| Formula | Case | Functional | Remark | Transition level above valence band of 4H-SiC (+1/0) [eV] |
|---|---|---|---|---|
| substitutional Si at the C site near the interface between SiO2 and the polar faces of 4H-SiC | 0.4 Å into the 4H-SiC from interface 2, the C face, (000-1), of 4H-SiC against SiO2, at a site bonded to 4 Si | TASK | one site in one model; the same calculation in HSE06 missed its lab check | 0.20 |